First-principles data

crystal & symmetry & case & method & lowest optical phonon at the zone centre (negative if imaginary) [cm⁻¹] \\
\hline
TaPd & P4/nmm & +0.8% uniaxial strain along [100] & HISS & 142.5 \\